Crystal  System  Functional  Remark  Electric quadrupole coupling constant C_Q of the O-17 nucleus [MHz]  EFG asymmetry parameter η
InGaZnO4 in the amorphous phase  O atom (neighbours In at 2.09 Å (which has 5 O), In at 2.11 Å (6 O), In at 2.12 Å (6 O); 2.71 Å from the defect) at interstitial H (charge -1; as H on metal; nearest metals Zn at 1.7 Å, In at 1.9 Å, Zn at 2.4 Å, In at 3.1 Å and Ga at 3.5 Å)  HSE06 on r2SCAN geometries  such values missed their lab check; a learned potential made the glass; usually not the lowest form at this charge  5.89  0.68